r2SCAN gives brittle cleavage along a (100) sheet of Rh solutes occupying Mo lattice sites in molybdenum in Im-3m (2.52 Rh per nm² or 1 per 4 primitive cells of the plane, neutral cell, cut between atomic planes 1.58 Å apart) (remark: r2SCAN probably overstates the clean faces' magnetism) a rigid-body separation energy E<sub>sep</sub> at a crack opening of 0.25 Å of 0.356 J m-2, a rigid-body separation energy E<sub>sep</sub> at a crack opening of 0.45 Å of 0.989 J m-2, a rigid-body separation energy E<sub>sep</sub> at a crack opening of 0.65 Å of 1.740 J m-2, a rigid-body separation energy E<sub>sep</sub> at a crack opening of 0.9 Å of 2.688 J m-2, a rigid-body separation energy E<sub>sep</sub> at a crack opening of 1.4 Å of 4.272 J m-2 and a rigid-body separation energy E<sub>sep</sub> at a crack opening of 2.2 Å of 5.729 J m-2.
r2SCAN gives cleavage on the (0001) plane of Os in P63/mmc (cut between atomic planes 2.16 Å apart) a rigid-body separation energy E<sub>sep</sub> at a crack opening of 1.4 Å of 5.170 J m-2, a rigid-body separation energy E<sub>sep</sub> at a crack opening of 1.9 Å of 5.995 J m-2, a rigid-body separation energy E<sub>sep</sub> at a crack opening of 2.6 Å of 6.452 J m-2, a rigid-body separation energy E<sub>sep</sub> at a crack opening of 3.6 Å of 6.628 J m-2 and a rigid separation energy in the large-separation limit of 6.674 J m-2.
r2SCAN gives brittle cleavage along a (111) sheet of Cu solutes occupying Rh lattice sites in rhodium metal in Fm-3m (4.0 Cu per nm² or 1 per 4 primitive cells of the plane, neutral cell, cut between atomic planes 2.19 Å apart) (remark: r2SCAN probably overstates the clean faces' magnetism) a rigid separation energy in the large-separation limit of 4.367 J m-2.
r2SCAN predicts that brittle cleavage along a (111) sheet of Ta solutes occupying Ir lattice sites in iridium in Fm-3m (3.91 Ta per nm² or 1 per 4 primitive cells of the plane, neutral cell, cut between atomic planes 2.22 Å apart) has a rigid separation energy in the large-separation limit of 5.428 J m-2.
r2SCAN gives brittle cleavage along a (100) sheet of Zr solutes occupying Ti lattice sites in titanium nitride in Fm-3m (2.79 Zr per nm² or 1 per 4 primitive cells of the plane, neutral cell, cut between atomic planes 2.12 Å apart, with Ti and N outermost on both sides) a rigid-body separation energy E<sub>sep</sub> at a crack opening of 0.25 Å of 0.446 J m-2, a rigid-body separation energy E<sub>sep</sub> at a crack opening of 0.38 Å of 0.824 J m-2, a rigid-body separation energy E<sub>sep</sub> at a crack opening of 0.45 Å of 1.032 J m-2, a rigid-body separation energy E<sub>sep</sub> at a crack opening of 0.65 Å of 1.586 J m-2, a rigid-body separation energy E<sub>sep</sub> at a crack opening of 0.9 Å of 2.136 J m-2 and a rigid-body separation energy E<sub>sep</sub> at a crack opening of 1.4 Å of 2.751 J m-2.
r2SCAN predicts that brittle cleavage parallel to the (111) crystallographic plane of hafnium nitride in Fm-3m (cut between atomic planes 1.31 Å apart, with N outermost on one side and Hf on the other) (remark: r2SCAN probably overstates the clean faces' magnetism) has a rigid-body separation energy E<sub>sep</sub> at a crack opening of 0.15 Å of 0.194 J m-2, a rigid-body separation energy E<sub>sep</sub> at a crack opening of 0.3 Å of 0.696 J m-2, a rigid-body separation energy E<sub>sep</sub> at a crack opening of 0.45 Å of 1.392 J m-2, a rigid-body separation energy E<sub>sep</sub> at a crack opening of 0.6 Å of 2.192 J m-2, a rigid-body separation energy E<sub>sep</sub> at a crack opening of 0.72 Å of 2.865 J m-2 and a rigid-body separation energy E<sub>sep</sub> at a crack opening of 0.8 Å of 3.315 J m-2.
r2SCAN gives brittle cleavage along a (10-10) sheet of B solutes occupying Ga lattice sites in gallium nitride in P6<sub>3</sub>mc (wurtzite structure, 1.51 B per nm² or 1 per 4 primitive cells of the plane, neutral cell, cut between atomic planes 1.84 Å apart, with Ga and N outermost on both sides) a rigid-body separation energy E<sub>sep</sub> at a crack opening of 0.25 Å of 0.501 J m-2, a rigid-body separation energy E<sub>sep</sub> at a crack opening of 0.45 Å of 1.229 J m-2, a rigid-body separation energy E<sub>sep</sub> at a crack opening of 0.65 Å of 1.971 J m-2, a rigid-body separation energy E<sub>sep</sub> at a crack opening of 0.9 Å of 2.783 J m-2, a rigid-body separation energy E<sub>sep</sub> at a crack opening of 1.4 Å of 3.855 J m-2 and a rigid-body separation energy E<sub>sep</sub> at a crack opening of 2.2 Å of 4.536 J m-2.
r2SCAN predicts that brittle cleavage along a (111) sheet of Al solutes occupying Cu lattice sites in copper in Fm-3m (2.01 Al per nm² or 1 per 9 primitive cells of the plane, neutral cell, cut between atomic planes 2.06 Å apart) has a rigid-body separation energy E<sub>sep</sub> at a crack opening of 0.25 Å of 0.283 J m-2, a rigid-body separation energy E<sub>sep</sub> at a crack opening of 0.45 Å of 0.701 J m-2, a rigid-body separation energy E<sub>sep</sub> at a crack opening of 0.65 Å of 1.137 J m-2, a rigid-body separation energy E<sub>sep</sub> at a crack opening of 0.9 Å of 1.619 J m-2, a rigid-body separation energy E<sub>sep</sub> at a crack opening of 1.4 Å of 2.305 J m-2 and a rigid-body separation energy E<sub>sep</sub> at a crack opening of 2.2 Å of 2.836 J m-2.